Computed values

orthorhombic yttrium orthoaluminate, Y interstitial (Y_i) by r2SCAN with HSE06 band edges -> charge-state transition level (-/0) referenced to the VBM 6.55 eV, charge-state transition level (-/0) under the CBM 0.81 eV, charge-state transition level (2-/-) referenced to the VBM 6.82 eV, charge-state transition level (2-/-) under the CBM 0.54 eV, charge-state transition level (3-/2-) referenced to the VBM 7.18 eV, charge-state transition level (3-/2-) under the CBM 0.18 eV
Ti2O(PO4)2 [P-1], substitutional Si impurity at the Ti site (Si_Ti), 2i site at (0.14, 0.38, 0.31) by r2SCAN with HSE06 band edges -> charge-state transition level (0/+) referenced to the VBM 1.20 eV, charge-state transition level (0/+) under the CBM 3.60 eV
Ca3AlP3 [Pnma], Al antisite on the Ca site (Al_Ca), crystallographic site 4c, frac. coords. [0.27, 0.25, 0.29] by DD-RSH-CAM -> charge-state transition level (0/+) referenced to the VBM 1.71 eV, charge-state transition level (0/+) under the CBM 0.02 eV
β-silver metavanadate [Cm], substitutional Cl impurity at the O site (Cl_O), at (0.43, 0, 0.85), Wyckoff 2a by HSE06 (remark: further charges may be stable) -> charge-state transition level (0/+) referenced to the VBM 0.95 eV, charge-state transition level (0/+) under the CBM 1.90 eV
double perovskite strontium magnesium molybdate [I4/m], substitutional Nb impurity at the Mo site (Nb_Mo) by r2SCAN with HSE06 band edges -> charge-state transition level (-/0) referenced to the VBM 0.91 eV, charge-state transition level (-/0) under the CBM 2.64 eV
4H-silicon carbide, S–S complex (S_C–S_C) by r2SCAN -> charge-state transition level (2+/3+) referenced to the VBM 1.48 eV, charge-state transition level (+/2+) referenced to the VBM 2.03 eV, charge-state transition level (0/+) referenced to the VBM 2.30 eV
Y2Hf2O5Se2 [I4/mmm], N on Se's site by r2SCAN with HSE06 band edges (remark: further charges may be stable) -> charge-state transition level (-/0) referenced to the VBM 0.74 eV, charge-state transition level (-/0) under the CBM 2.36 eV
double perovskite Sr2SmSbO6, substitutional Si impurity at the Sb site (Si_Sb) by r2SCAN with HSE06 band edges (remark: further charges may be stable; 4f levels left out) -> charge-state transition level (-/0) referenced to the VBM 1.63 eV, charge-state transition level (-/0) under the CBM 4.00 eV
Ag2CuPS4 [I-4], vacant Ag site (Va_Ag), crystallographic site 2c, frac. coords. [0, 0.5, 0.25] by r2SCAN with HSE06 band edges -> charge-state transition level (-/0) referenced to the VBM 0.13 eV, charge-state transition level (-/0) under the CBM 2.21 eV
Na2Li(NH2)3 [P42/m], Tb on Na's site, site 2a at 0 0 0 by r2SCAN with HSE06 band edges (remark: further charges may be stable; 4f levels left out) -> charge-state transition level (+/2+) referenced to the VBM 3.88 eV, charge-state transition level (+/2+) under the CBM 0.11 eV, charge-state transition level (0/+) referenced to the VBM 3.96 eV, charge-state transition level (0/+) under the CBM 0.03 eV
KSb [P21/c], Sb vacancy, site 4e at 0.32 0.6 0.29 by r2SCAN+rVV10 with HSE06 band edges (remark: further charges may be stable) -> charge-state transition level (-/+) referenced to the VBM 0.75 eV, charge-state transition level (-/+) under the CBM 0.48 eV
trigonal tellurium [P3121], H interstitial (H_i) by r2SCAN+rVV10 with HSE06 band edges (remark: further charges may be stable) -> charge-state transition level (-/+) referenced to the VBM 0.47 eV, charge-state transition level (-/+) under the CBM 0.13 eV
lanthanum oxyselenide [P-3m1], substitutional N impurity at the Se site (N_Se) by r2SCAN with HSE06 band edges -> charge-state transition level (0/+) referenced to the VBM 0.71 eV, charge-state transition level (0/+) under the CBM 2.67 eV, charge-state transition level (-/0) referenced to the VBM 1.05 eV, charge-state transition level (-/0) under the CBM 2.33 eV
stannite CZTS, vacant Cu site (Va_Cu) by r2SCAN with HSE06 band edges -> charge-state transition level (-/0) referenced to the VBM 0.07 eV, charge-state transition level (-/0) under the CBM 1.08 eV
CuAu-I GaAlAs2, substitutional O impurity at the As site (O_As) by r2SCAN with HSE06 band edges -> charge-state transition level (-/+) referenced to the VBM 1.07 eV, charge-state transition level (-/+) under the CBM 0.77 eV
K2Mg2AsP [P4mm], vacant P site (Va_P) by r2SCAN+rVV10 with HSE06 band edges -> charge-state transition level (+/2+) referenced to the VBM 0.50 eV, charge-state transition level (+/2+) under the CBM 1.77 eV, charge-state transition level (0/+) referenced to the VBM 1.94 eV, charge-state transition level (0/+) under the CBM 0.33 eV
Ca2Hf7O16 [R-3], Ca on Hf's site, site 18f at 0.0 0.37 0.89 by r2SCAN with HSE06 band edges (remark: further charges may be stable) -> charge-state transition level (2-/-) referenced to the VBM 1.39 eV, charge-state transition level (2-/-) under the CBM 4.58 eV
MgHg2Se3 [Imm2], Hg antisite on the Se site (Hg_Se), Wyckoff position 4d (0, 0.16, 0.25) by DD-RSH-CAM -> charge-state transition level (+/2+) referenced to the VBM 1.31 eV, charge-state transition level (+/2+) under the CBM 0.02 eV, charge-state transition level (0/+) referenced to the VBM 1.33 eV, charge-state transition level (0/+) under the CBM 0.00 eV
alpha-quartz SiO2 [P3221], Mg on Si's site next to Mg on Si's site by r2SCAN (remark: Mg_Si–Mg_Si(-3) may not be converged; Mg_Si–Mg_Si(-4) may not be converged; Mg_Si–Mg_Si can rearrange into a lower defect) -> charge-state transition level (4-/3-) referenced to the VBM 4.25 eV
MgMo3S4 [P-1], H interstitial (H_i) by r2SCAN with HSE06 band edges -> charge-state transition level (-/+) referenced to the VBM 1.56 eV, charge-state transition level (-/+) under the CBM 0.33 eV
Ba2Y(CO3)2F3 [Pbcn], Ba antisite on the Y site (Ba_Y) by HSE06 (remark: further charges may be stable) -> charge-state transition level (-/0) referenced to the VBM 0.69 eV, charge-state transition level (-/0) under the CBM 6.67 eV
monoclinic ZrO2 [P21/c], Ca on Zr's site next to Ge on Zr's site by r2SCAN (remark: the host may rearrange around Ca_Zr–Ge_Zr(0)) -> charge-state transition level (2-/0) referenced to the VBM 0.70 eV
Zn2TeSe [R3m], Te vacancy by DD-RSH-CAM -> charge-state transition level (0/2+) referenced to the VBM 0.74 eV, charge-state transition level (0/2+) under the CBM 1.26 eV, charge-state transition level (2-/0) referenced to the VBM 1.95 eV, charge-state transition level (2-/0) under the CBM 0.05 eV
La4Bi2S9 [Pnma], substitutional Sn impurity at the Bi site (Sn_Bi), crystallographic site 4c, frac. coords. [0.43, 0.25, 0.44] by HSE06 (remark: further charges may be stable) -> charge-state transition level (-/+) referenced to the VBM 0.74 eV, charge-state transition level (-/+) under the CBM 0.97 eV
palladium diphosphide [C2/c], substitutional Se impurity at the P site (Se_P) by HSE06 (remark: further charges may be stable) -> charge-state transition level (0/+) referenced to the VBM 1.00 eV, charge-state transition level (0/+) under the CBM 0.00 eV
monoclinic calcium gallate, substitutional Mg impurity at the Ga site (Mg_Ga), at (0.24, 0.06, 0.37) on a 4e lattice site by r2SCAN with HSE06 band edges -> charge-state transition level (+/2+) referenced to the VBM 0.83 eV, charge-state transition level (+/2+) under the CBM 4.05 eV, charge-state transition level (0/+) referenced to the VBM 0.93 eV, charge-state transition level (0/+) under the CBM 3.95 eV, charge-state transition level (-/0) referenced to the VBM 1.12 eV, charge-state transition level (-/0) under the CBM 3.76 eV
SrAl2GeO6 [C2/c], O interstitial (O_i) by r2SCAN with HSE06 band edges -> charge-state transition level (+/2+) referenced to the VBM 0.21 eV, charge-state transition level (+/2+) under the CBM 5.40 eV, charge-state transition level (0/+) referenced to the VBM 0.73 eV, charge-state transition level (0/+) under the CBM 4.88 eV, charge-state transition level (2-/0) referenced to the VBM 2.76 eV, charge-state transition level (2-/0) under the CBM 2.86 eV
La2MgTiO6 [P21/c], O vacancy, site 4e at 0.33 0.22 0.04 by DD-RSH-CAM (remark: further charges may be stable) -> charge-state transition level (+/2+) referenced to the VBM 4.00 eV, charge-state transition level (+/2+) under the CBM 2.23 eV, charge-state transition level (0/+) referenced to the VBM 4.69 eV, charge-state transition level (0/+) under the CBM 1.54 eV
CaBi2HfO6 [R3], substitutional Sn impurity at the Bi site (Sn_Bi), at (0, 0, 0.71), Wyckoff 3a by DD-RSH-CAM -> charge-state transition level (-/+) referenced to the VBM 2.67 eV, charge-state transition level (-/+) under the CBM 2.29 eV
α-AlF3 [R-3c], interstitial Ta by r2SCAN with HSE06 band edges -> charge-state transition level (-/0) referenced to the VBM 9.25 eV, charge-state transition level (-/0) under the CBM 1.26 eV, charge-state transition level (2-/-) referenced to the VBM 9.38 eV, charge-state transition level (2-/-) under the CBM 1.13 eV
Ag2CdGeTe2Se2 [C2], substitutional N impurity at the Te site (N_Te) by r2SCAN+rVV10 with HSE06 band edges -> charge-state transition level (-/0) referenced to the VBM 0.05 eV, charge-state transition level (-/0) under the CBM 0.74 eV
NaCl-type magnesium selenide, Mg interstitial (Mg_i) by HSE06 (remark: further charges may be stable) -> charge-state transition level (+/2+) referenced to the VBM 2.58 eV, charge-state transition level (+/2+) under the CBM 0.08 eV